At the r2SCAN ΔSCF with a full core hole level, the HO–Si(NH)–S–Si–OH surface dimer at −1% strain shows an O 1s core-level shift of 0.55 eV, a left-atom Si 2p BE shift of 1.53 eV and a Si 2p chemical shift for the right-hand atom of 1.41 eV.
According to r2SCAN+rVV10, BPt (P6<sub>3</sub>/mmc, No. 194) has a total magnetic moment per atom of 0.00 Bohr magnetons per atom.
According to VASP (PBEsol with hybrid band edges), 4H-SiC, doped with 10^20.4 cm⁻³ Al and 10^20.5 cm⁻³ Ge, grown at 1750 °C with anion share 0.8 has a decimal logarithm of the hole number density per cubic centimetre of 17.67, a log10 concentration at the solubility limit (at./cm³) of 19.69 and a supersaturation expressed as a chemical potential difference of 0.448 eV.
At the PBE level, a CuTe<sub>4</sub>Zn<sub>3</sub>(1 0 0) slab (Pmn2<sub>1</sub>, No. 31) shows a surface energy per unit area of 0.25 J/m2.
According to our DFT code (PBE), NV⁻ in diamond at (+2, +2, +2)% strain has a zero-phonon line energy of 1.715 eV, a Huang–Rhys S factor of 1.89 and a z-axis Stark dipole moment of 2.36 D.
According to r2SCAN+D4, BrO<sub>2</sub>SbZn (P4mm, No. 99) (orbitals: Br O Sb Zn) has an isolated-layer ionization energy IE (work function if metallic) of 4.87 eV, a ΔE<sub>vac</sub> across an isolated layer of 4.15 eV, a calculated band gap shift of the free-standing single layer relative to the bulk of -2.42 eV, a total magnetic moment per area of an isolated single layer of 0 μB per nm² and an exfoliation energy of 77.0 meV/Å^2.
According to DD-r2SCANH with spin-orbit coupling, B<sub>2</sub>MgO<sub>6</sub>Pb (R-3, No. 148) has a calculated band gap of 4.84 eV.
According to r2SCAN+rVV10, the (110) surface of LaIrGe (I41md) has a surface energy per unit area of 1.38 J/m2.
At the r2SCAN level, BBr<sub>2</sub>TlZr<sub>2</sub> (P-3m1, No. 164) shows a total magnetic moment per atom of 0.00 Bohr magnetons per atom.
According to r2SCAN, NbPbS<sub>2</sub> (P6<sub>3</sub>/mmc, No. 194) has a mass per unit volume of 6.87 g/cm^3, a decomposition energy (negative if stable) of -21 meV/atom, a crystal binding energy relative to isolated atoms of 4.84 eV/atom and a Fermi-level density of states of 0.30 per eV per atom.
At the Quantum ESPRESSO (PBE, equivalent core) level, H3CO–Si–S–Si(O)–OH dimers at +0.5% strain shows an O 1s core-level shift of -0.22 eV, a left-atom Si 2p BE shift of 1.31 eV and a Si 2p chemical shift for the right-hand atom of 1.97 eV.
At the an optimally tuned hybrid (PBE-based, with a spin-orbit correction) level, K<sub>2</sub>O<sub>2</sub>Zn (Ibam, No. 72) shows a calculated E<sub>g</sub>,dir − E<sub>g</sub>,fund (OT hybrid functional) of 0.00 eV.
At the r2SCAN level, a Bi<sub>2</sub>MnO<sub>8</sub>Y(0 0 1) slab (C2/m, No. 12) shows an ionisation potential from a semi-local functional of 7.67 eV and an electron affinity (semilocal DFT) of 6.86 eV.
At the VASP (PBEsol with hybrid band edges) level, annealed Ga-doped Si (Ga content 10^15.4 cm⁻³, growth temperature 1200 °C, hydrogen pressure during growth 10^0 bar, annealing temperature 600 °C) shows a decimal logarithm of the hole number density per cubic centimetre of 15.40, an acceptor transition level relative to the VBM of 0.0431 eV and a log₁₀(compensating charge density/cm⁻³) of 12.96.
At the HSE (33% exact exchange) defect energies in mass action level, GaSb with 10% GaAs, doped with 10^18.85 cm⁻³ Zn, grown at 400 °C with anion share 0.7 and 10^−1 bar of hydrogen, annealed at 400 °C shows a decimal logarithm of the hole number density per cubic centimetre of 18.85 and a supersaturation expressed as a chemical potential difference of -0.472 eV.
At the r2SCAN level, Zr3Ni4Sn3 (P3m1) shows a V/N of 17.6 Å³/atom.